First-principles data

Within the study of a defect in DD-RSH-CAM (on r2SCAN+rVV10's structures), a vacancy on the Cl sublattice (V_Cl) in orthorhombic CdBrCl [#33] is found to have an EC − ED (DD-RSH-CAM) of 0.56 eV, a DD-RSH-CAM acceptor transition level of the defect relative to the valence band maximum of 3.93 eV and a distance of the deepest charge transition level from the closer band edge, calculated with DD-RSH-CAM of 0.56 eV.